Calculated properties

- Cu₂TiO₃ (space group C2/m): r²SCAN enthalpy of formation -1.84 eV/atom
- CoRhAlGe₂ (space group P3m1): r²SCAN enthalpy of formation -0.33 eV/atom
- Co₃Ir (space group P-1): r²SCAN enthalpy of formation 0.04 eV/atom
- NaPtGa₂ (space group R-3m): r²SCAN enthalpy of formation -0.50 eV/atom
- ordered Mg₀.₆Hg₀.₄BeF₄ (space group I4₁/a): r²SCAN enthalpy of formation -3.15 eV/atom
- WRe4C3 (space group P-6m2): GGA-PBEsol enthalpy of formation -0.13 eV/atom
- AgPHSF (space group P2₁/c): r²SCAN enthalpy of formation -0.76 eV/atom
- TaS₂Cl₂ (space group Fddd): r²SCAN enthalpy of formation -1.18 eV/atom
- K7SmIrTa7O24 (space group P1): r2SCANh enthalpy of formation -2.85 eV/atom
- Co₁₈Au₂₀Ge₃ (space group I4/mmm): r²SCAN enthalpy of formation 0.02 eV/atom
- B₃C₃N₂ (space group P-6m2): r²SCAN enthalpy of formation -0.59 eV/atom
- Cd2SnGeN4 (space group Pmn21): r2SCAN+rVV10 enthalpy of formation -0.02 eV/atom
- Si₆B₁₅N₁₄ (space group P-3): r²SCAN enthalpy of formation -1.01 eV/atom
- monoclinic ZnWO₄: r²SCAN enthalpy of formation -2.14 eV/atom; vs lab value: formation enthalpy -293 kcal/mol (298 K)
- Li2CdSiS4 (space group P-421m): r²SCAN enthalpy of formation -1.11 eV/atom
- Be2NiAl2GeO8 (space group Pmc21): r2SCAN+U enthalpy of formation -2.68 eV/atom
- ordered MgSn₀.₅Si₀.₅P₂ (space group I-4): r²SCAN enthalpy of formation -0.47 eV/atom
- GaThO (space group Cmcm): GGA-PBEsol enthalpy of formation -2.15 eV/atom
- MgCrO₄ (space group P6₃mc): r²SCAN enthalpy of formation -2.22 eV/atom; vs lab value: MgCrO4 (phase not stated): formation enthalpy -321.1 kcal/mol (298 K)
- NaSc₃₀Se₄₅ (space group C2/m): r²SCAN enthalpy of formation -1.92 eV/atom
- K₃NaCaCl₆ (space group R-3c): r²SCAN enthalpy of formation -2.35 eV/atom
- CsBa₃O(N₃)₂F₃ (space group C2/m): r2SCAN+rVV10 enthalpy of formation -1.90 eV/atom
- ordered inverse spinel Mg₂TiO₄: GGA-PBEsol enthalpy of formation -2.95 eV/atom; vs lab value: Mg2TiO4 (Fd-3m): formation enthalpy -2164 kJ/mol (298 K)
- Y₂Sc₂HfN₅ (space group R-3m): GGA-PBEsol enthalpy of formation -1.96 eV/atom
- Cd11Zn4AlPTe15 (space group Cm): HSEsol enthalpy of formation -0.53 eV/atom
- Hf₅H₄S₂ (space group I4/mmm): r²SCAN enthalpy of formation -0.86 eV/atom
- Zr₃N₄ (space group C2/m), without spin polarization: r²SCAN enthalpy of formation -1.60 eV/atom
- Th₃Sb₂F₆ (space group P-62m): r2SCAN+rVV10 enthalpy of formation -3.29 eV/atom
- Cs₂MgTe₂ (space group P4₂/mnm): r2SCAN+rVV10 enthalpy of formation -1.03 eV/atom
- Ba₃In₆Al₆Si₆O₃₂F₂ (space group P-1): r²SCAN enthalpy of formation -2.89 eV/atom
- NaCd₃₀MoTe₂₄Se₈ (space group Cmm2): r2SCAN+rVV10 enthalpy of formation -0.53 eV/atom
- BiZr₈Te₁₅ (space group C2/m): r²SCAN enthalpy of formation -0.99 eV/atom